First-principles data

When Al₃Cu₃NbTa in P4mm (+3% biaxial strain in the (001) plane) is calculated with mBEEF, the calculated band gap Eg is 0.0 eV.
We ran DFT-r2SCAN on CuZn₂Zr₃ in P4/mmm and found that its heat of formation is -0.2 eV/atom.
We ran DD-RSH-CAM on Cu₄K₄S₃Se in Imm2 (-2.4% biaxial strain in the (010) plane) and found that its calculated direct band gap is 1.974 eV.
When C₄Mo₂SiZr in P3m1 is calculated with PET-OMat-S (machine-learned potential), the heat of formation is 0.1 eV/atom.
When LiS₂Y in I4̄2d is calculated with DFT-r2SCAN, the mass density is 2.599 g/cm³, the average nearest-neighbor distance is 2.528 Å, the a is 5.783 Å, the length of lattice vector c is 12.22 Å and the average Y-site bond length (4 nearest neighbors) is 2.604 Å.
We ran rVV10 on S₄Se₆Sn₄Ti in P3m1 (+2.25% biaxial strain in the (0001) plane, other dimensions held) and found that its calculated band gap Eg is 0.2 eV.
We ran DFT-PBEsol on S₃Se₂SnZn₄ in Imm2 and found that its mass density is 5.793 g/cm³, its average nearest-neighbor distance is 2.565 Å, its a is 3.714 Å, its b lattice parameter is 5.266 Å, its length of lattice vector c is 18.59 Å and its average Zn-site bond length (6 nearest neighbors) is 2.610 Å.
When cubic TeZn (+1.5% shear strain between [110] and [001]) is calculated with WC, the energy difference ΔE with respect to the unstrained lattice is 0.636 meV per atom and the tangential stress is 0.482 GPa.
We ran DFT-PBEsol on Ag₃As₁₁ in Cm (-2% biaxial strain in the (001) plane) and found that its energy difference ΔE with respect to the unstrained lattice is 4.373 meV per atom.
When GaGeNi₂Sr₂ in P4mm is calculated with DFT-HSE06, the atomic volume is 23 Å3/atom.
When SrZrF6 in Fm-3m is calculated with DFT-PBEsol, the calculated direct band gap is 7.116 eV.
We ran r2SCAN+rVV10 on NiO2F2 in P-1 (+1.2% uniaxial strain along [010]) and found that its a is 4.707 Å, its b lattice parameter is 4.942 Å, its length of lattice vector c is 5.281 Å, its mass density is 3.950 g/cm³, its average nearest-neighbor distance is 1.604 Å and its smallest first-neighbour distance of fluorine is 1.821 Å.
We ran DFT-PBEsol on Cd3Zn2S3Se2 in R3m and found that its electron effective mass m* is 0.10 m0.
We ran WC on AlC₂Hf in P4/mmm and found that its DOS within ~0.2 eV of EF is 0.587 states/eV per atom and its average Fermi velocity is 4.503 10⁵ m/s.
We ran DFT-PBEsol on GaNb in Cmcm (-1.5% biaxial strain in the (010) plane) (remark: without LO-TO splitting) and found that its ω_max(Γ) is 317 cm^-1.
When CdPSb in C2 (+1.5% uniaxial strain along [100]) is calculated with DFT-PBEsol, the energy difference ΔE with respect to the unstrained lattice is 0.931 meV per atom and the uniaxial stress σ (positive in tension) is 0.761 GPa.